an In vacancy near the interface of Al2O3 on In-terminated InP(001) (1.2 Å into the InP from interface 1, the upper cation-terminated (001) face of InP against Al2O3, at a site bonded to 2 O + 2 P) was studied in HSE06 (remark: one site in one model; the defect moves or rebonds away from this site; includes a wider rearrangement of the stack; not converged with the cell's size; a charge may be bound only by the small cell; this method missed its lab check), where its disproportionation energy U_eff for 2 D^q → D^(q+1) + D^(q−1), q = +2 equals -0.50 eV and its disproportionation energy U_eff for 2 D^q → D^(q+1) + D^(q−1), q = +1 equals 1.03 eV.